Calculated properties

MgTi2C (R3m) by AM05 -> density of states within about 0.4 eV of the Fermi level 0.765 states/eV per atom
FeCoSi (Pnma) by DFT-PBEsol -> density of states within about 0.4 eV of the Fermi level 1.130 states/eV per atom, spin polarisation near the Fermi level -28.68 %, largest spin moment on one atom 1.464 μB
Sr4Sn2Bi5 (P2/m) by DFT (r2SCAN) -> density of states within about 0.4 eV of the Fermi level 0.435 states/eV per atom
NpAl4 (C2/c), zinc substitutional on aluminum (12-fold site), 1 out of 24 by DFT-PBEsol (remark: not the ground state) -> density of states within about 0.4 eV of the Fermi level 1.481 states/eV per atom, spin polarisation near the Fermi level 68.70 %, net spin moment of the cell 24.54 μB, largest spin moment on one atom 3.451 μB
IrAl6Si2 (P31m) by rev-vdW-DF2 -> density of states within about 0.4 eV of the Fermi level 0.238 states/eV per atom
Mg14YSn (P-6m2), neutral Mg vacancy (next to 10 Mg and 2 Y), 32-atom cell by AM05 -> density of states within about 0.4 eV of the Fermi level 0.542 states/eV per atom
β-MoGe2, manganese substitutional on germanium, 25% Mn doping by DFT (r2SCAN) -> density of states within about 0.4 eV of the Fermi level 0.514 states/eV per atom, spin polarisation near the Fermi level 51.98 %, net spin moment of the cell 3.233 μB, largest spin moment on one atom 3.761 μB
HfTiIr4Zn2 (P4/mmm), neutral Ti-on-Ir antisite, 32-atom cell by DFT (r2SCAN) -> density of states within about 0.4 eV of the Fermi level 0.323 states/eV per atom
Y2GaSi2 (P4/mbm), neutral yttrium vacancy defect, 30 atoms per supercell by DFT-PBEsol -> density of states within about 0.4 eV of the Fermi level 0.383 states/eV per atom
Zr5GaSn3 (P63/mcm) by SOGGA -> density of states within about 0.4 eV of the Fermi level 0.643 states/eV per atom
Rh2NiInC (P4/mmm) by DFT-PBEsol -> density of states within about 0.4 eV of the Fermi level 0.584 states/eV per atom, shear modulus (Hill average) 67.92 GPa, Young's modulus (Hill average) 185.6 GPa, elastic constant C11 383.3 GPa, elastic constant C12 172.8 GPa, elastic constant C13 163.5 GPa
A15 Cr3Si, sodium substitutional on silicon, 1 out of 8 by DFT-PBEsol -> density of states within about 0.4 eV of the Fermi level 0.688 states/eV per atom
Ti5Ga2Sn (Fmmm) by hybrid DFT (HSE06) -> density of states within about 0.4 eV of the Fermi level 0.690 states/eV per atom
La4HfAs5 (I4) by DFT (r2SCAN) (remark: doubtful: the cell isn't fully relaxed) -> density of states within about 0.4 eV of the Fermi level 0.253 states/eV per atom
MgYO4 (Cm) by DFT (r2SCAN) (remark: doubtful: the average over energy may be far from the value at the Fermi level itself, and can even change the other way) -> density of states within about 0.4 eV of the Fermi level 0.669 states/eV per atom
ScPtZn (Cmcm), neutral zinc vacancy defect, 36 atoms per supercell by DFT-PBEsol -> density of states within about 0.4 eV of the Fermi level 0.507 states/eV per atom